Simulation summary

We ran DD-r2SCAN on W on Hf's site next to Y on Hf's site in monoclinic HfO2 in P21/c (in its lowest form at each charge) (remark: the supercell may bias an open shell's anisotropy; not checked against measurements) and found that its lowest principal value of the force dipole tensor at defect charge q = -1, Fermi level at the top of the valence band (positive when it dilates the crystal) is 4.0 eV, its middle eigenvalue of the elastic dipole tensor, charge state -1, E_F at the valence band maximum (positive for lattice expansion) is 5.4 eV and its highest elastic dipole principal value for the defect with charge -1, Fermi level at the top of the valence band (expansion positive) is 10.8 eV. When In on Ge's site next to N on Ge's site in diamond-cubic Ge in Fd-3m (in its lowest form at each charge) is calculated with DD-r2SCAN, the lowest principal value of the force dipole tensor at defect charge q = -1, Fermi level at the top of the valence band (positive when it dilates the crystal) is -6.6 eV, the middle eigenvalue of the elastic dipole tensor, charge state -1, E_F at the valence band maximum (positive for lattice expansion) is -4.5 eV and the highest elastic dipole principal value for the defect with charge -1, Fermi level at the top of the valence band (expansion positive) is -4.5 eV.